Computed values

transition-state theory on r²SCAN+rVV10 (no better than guessing on published processes) predicts that the initial uptake of Mo(C6H6)2 with no inhibitor on bare W(110) versus amorphous Si3N4 with 4.3 NH2 and 4.3 NH per nm² (precursor at 10 Pa) (remark: this method missed its lab check on sticking probabilities; first steps on ideal surfaces, not a film's selectivity; one patch of a glass that a learned potential made; the limits are for a further step that takes 1 s or no time; the slab has a lower form; this approach missed its lab check on selectivity; uptake on Si3N4 may be too low; uptake on W(110) may be too high) has a lower limit of log10 r_uptake(W(110)) − log10 r_uptake(Si₃N₄) at 150 °C of 16.8, a lower limit of log10 r_uptake(W(110)) − log10 r_uptake(Si₃N₄) at 250 °C of 14.5, a lower limit of log10 r_uptake(W(110)) − log10 r_uptake(Si₃N₄) at 350 °C of 13.0, a maximum log10 ratio of uptake rates, W(110) over Si₃N₄, at 150 °C (upper bound) of 20.4, a maximum log10 ratio of uptake rates, W(110) over Si₃N₄, at 250 °C (upper bound) of 17.4 and a maximum log10 ratio of uptake rates, W(110) over Si₃N₄, at 350 °C (upper bound) of 15.2.